Simulation summary

A (112̄0)-oriented surface of GaAgSeTe (P3m1, trigonal) (d_slab = 5.8 Å) was studied in PET-OMAD-S (machine-learned potential) (remark: doubtful: the cells may differ in a second way, such as a distortion that only some of them made, so their differences needn't come from the stated change), where its surface energy equals 0.0 J/m². The (101) surface of TiMo5 (P4/mmm) (6.0 Å film) was studied in DFT (PBE), where its surface energy equals 3.1 J/m². A (010)-oriented surface of Au₂Ag (Immm, orthorhombic) (d_slab = 10.2 Å) was studied in EAM (force field), where its surface energy equals 1.0 J/m². A (100)-oriented surface of WNbSi₄ (C2/m, monoclinic) (d_slab = 4.0 Å) was studied in MACE-MPA-0 (machine-learned potential), where its surface energy equals 1.9 J/m². Within DFT (PBE), the (11-20) surface of LiCrSSe (R3m) (5.4 Å film) is found to have a surface energy of 0.8 J/m². Within DFT (PBEsol), a (001)-oriented surface of hafnia (Pbca, orthorhombic) (d_slab = 15.2 Å) is found to have a surface energy of 1.7 J/m². Within PET-OMat-S (machine-learned potential), a (110)-oriented surface of In₃AsP₂ (P4mm, tetragonal) (d_slab = 5.6 Å) is found to have a surface energy of 0.3 J/m². Within PBE+D3(BJ), a (111)-oriented surface of BiMg₃ (Pm3̄m, cubic) (d_slab = 13.2 Å) (remark: doubtful: it includes the strain energy of another functional's geometry) is found to have a surface energy of 0.7 J/m².